crystal & space group & functional & volume [Å³/atom] \\
\hline
ordered InP₀.₇₅As₀.₂₅ & #156 & GGA-PBE & 27.4 \\